Calculated properties

DFT-PBE predicts that tungsten molybdenum nitride (WMoN2) (P-3m1) (-2% equibiaxial strain in (0001)) has a calculated bandgap energy of 0.00 eV.
DFT-HSE06 gives ZrGeO4 (zirconium germanate) (I-4m2) a calculated bandgap energy of 4.47 eV.
DFT-PBE gives a free-standing 2D crystal of Ge1 Se8 V3 (remark: doubtful) a density of electronic states g(E) within roughly 0.2 eV on either side of the Fermi level of 0.516 states/eV per atom and a DOS spin polarization near E_F of 11.15 %.
DFT-PBEsol gives tantalum chromium nitride (TaCrN2) (P3m1) ((0001)-layered antiferromagnetic order) a density of electronic states g(E) within roughly 0.4 eV on either side of the Fermi level of 0.571 states/eV per atom, a maximum local spin moment of 1.395 μ_B and an E − E(FM start) of 11.27 meV per Cr atom.
DFT-r2SCAN predicts that rocksalt potassium bromide (pressure: 2 GPa) has a unit cell dimension a of 6.397 Å, a ρ_calc of 3.020 g cm⁻³, a mean nearest-neighbour (NN) spacing of 3.198 Å, a shortest center-to-vertex distance in the K coordination polyhedron of 3.198 Å, a longest K bond length in the first coordination shell of 3.198 Å and a volume strain ε_V of -9.293 %. In the lab, KBr (Fm-3m) at ambient pressure shows a = 6.586 Å. In the lab, KBr (cubic, Fm-3m) at ambient pressure shows a density of 2.74 g/cm³ (single crystal, 298 K).
DFT (LDA) gives Hf1 O4 S4 Sn3 (Cmmm) a density of electronic states g(E) within roughly 0.4 eV on either side of the Fermi level of 0.153 states/eV per atom.
DFT-PBEsol predicts that stishovite (SiO2) (P42/mnm) (+2.4% uniaxial strain along [110]) has a strain energy of 7.364 meV per atom and a stress along the uniaxial loading direction (positive for tension) of 12.02 GPa.
DFT-PBEsol gives cubic SrSnO3 (Pm-3m) a polycrystalline shear modulus in the Voigt-Reuss-Hill approximation of 93.97 GPa, a Young's modulus (Voigt–Reuss–Hill average) of 234.9 GPa, an elastic stiffness coefficient c11 of 306.6 GPa, an elastic stiffness coefficient c12 of 81.75 GPa and an elastic stiffness coefficient c44 of 83.34 GPa.
DFT (LDA) gives LiF (lithium fluoride) an ε_s of 7.8. When it is measured, the static permittivity is 9.2 (NaCl type).
DFT-PBEsol gives Cd4SSe2Te (Cm) a hole conductivity effective mass (directional harmonic mean) of 0.135 m_0.
DFT-PBEsol predicts that GeSi2O6 (C2) (+2.4% uniaxial strain along [001]) has a strain energy of 1.802 meV per atom and a stress along the uniaxial loading direction (positive for tension) of 2.116 GPa.
RPBE predicts that scandium gallium nitride (Sc5GaN6) (C2/m) has a calculated bandgap energy of 0.36 eV.
rSCAN predicts that In2O (indium(I) oxide) (Pn-3m) has a density of electronic states g(E) within roughly 0.2 eV on either side of the Fermi level of 0.415 states/eV per atom.
PBE+D3 predicts that magnesium zinc oxide (MgZnO2) (I-42d) (+1% equibiaxial strain in (100)) has a strain energy of 0.393 meV per atom and an average in-plane stress (tensile positive) of 0.560 GPa.
DFT-PBE predicts that B1 Si3 Y5 (P63/mcm) has a mean atomic volume of 22.3 A^3/atom.
MACE-MPA-0 (machine-learned potential) gives HfMoCN (P-6) a formation energy of -0.56 eV per atom.